First-principles data

1. KNiCrF6 (space group P4mm): r2SCAN+U magnetic moment 0.00 μB/atom
2. chlorine trifluoride (space group P1, no. 1): r2SCAN+rVV10 magnetic moment 0.00 μB/atom
3. Mg3MnO4 (space group R-3m, no. 166): r2SCAN+U magnetic moment 0.00 μB/atom
4. sodium monophosphide (space group P212121, no. 19): r2SCAN+rVV10 magnetic moment 0.00 μB/atom
5. PdBiSb (space group P213, no. 198): r2SCAN magnetic moment 0.00 μB/atom
6. Na2AgBiO4 (space group P2/m): r2SCAN magnetic moment 0.00 μB/atom
7. BaHfSe3 (space group R-3c, no. 167): r2SCAN+rVV10 magnetic moment 0.00 μB/atom
8. MoF3 (space group Cmmm): HSE06 magnetic moment 0.00 μB/atom
9. Ti3Mo2Si3 (space group P63/mcm, no. 193): r2SCAN magnetic moment 0.00 μB/atom
10. LiCaF3 (space group Cmcm, no. 63): r2SCAN magnetic moment 0.00 μB/atom
11. Co2OF3 (space group Imma): r2SCAN+U magnetic moment 0.17 μB/atom
12. NiC3Bi (space group R-3m): r2SCAN+rVV10 (remark: the magnetic order is undecided) magnetic moment 0.05 μB/atom